La adatom on LaSi₂(101) (ThSi₂-type, Si-terminated), lowest-energy displacement pattern found for the top atoms in the termination's own unit cell by PBEsol + transition-state theory with r²SCAN vibrations (remark: the same calculation in r2SCAN missed its lab check on pure metals' adatoms; its lowest form is La on Si's site plus Si adatom; a lower path may exist; this form of the face wouldn't be stable in equilibrium) => log10 of the defect's own diffusion coefficient in cm²/s at 300 °C (along [010]) -10.5, log10 of the surface mass-transport diffusivity δD in cm³/s at 100 °C (along [010], stoichiometric crystal) -42.6, log10 of the surface mass-transport diffusivity δD in cm³/s at 300 °C (along [010], stoichiometric crystal) -31.0, log10 of the surface mass-transport diffusivity δD in cm³/s at 400 °C (along [010], stoichiometric crystal) -27.7
MoSi₂ (I4/mmm), interstitial silicon by PBEsol + transition-state theory with r²SCAN vibrations (remark: the same calculation in r2SCAN missed its lab check on diffusion in compounds; a lower path may exist) => log10 of the defect's own diffusion coefficient in cm²/s at 300 °C (along c) -23.8
WSi₂ (I4/mmm), W-Si divacancy by PBEsol + transition-state theory with r²SCAN vibrations (remark: the same calculation in r2SCAN missed its lab check on diffusion in compounds; a lower path may exist; an unusually large prefactor, for which the harmonic approximation is untested) => log10 of the defect's own diffusion coefficient in cm²/s at 300 °C (along c) -46.5
AlRe₂ (I4/mmm), interstitial aluminum by r²SCAN + transition-state theory with r²SCAN vibrations (remark: this method missed its lab check on diffusion in compounds; a lower path may exist) => log10 of the defect's own diffusion coefficient in cm²/s at 300 °C (in the basal plane) -3.9
silicon vacancy on the silicon-terminated (101̄1) face of C40-type NbSi₂, lowest-energy displacement pattern found for the top atoms in the termination's own unit cell by r²SCAN + transition-state theory with r²SCAN vibrations (remark: this method missed its lab check on pure metals' adatoms; its lowest form is 2 × Si vacancy plus Si adatom; a lower path may exist; this form of the face wouldn't be stable in equilibrium) => log10 of the defect's own diffusion coefficient in cm²/s at 300 °C (along [010]) -11.3, log10 of the surface mass-transport diffusivity δD in cm³/s at 100 °C (along [010], stoichiometric crystal) -28.7, log10 of the surface mass-transport diffusivity δD in cm³/s at 300 °C (along [010], stoichiometric crystal) -22.1, log10 of the surface mass-transport diffusivity δD in cm³/s at 400 °C (along [010], stoichiometric crystal) -20.3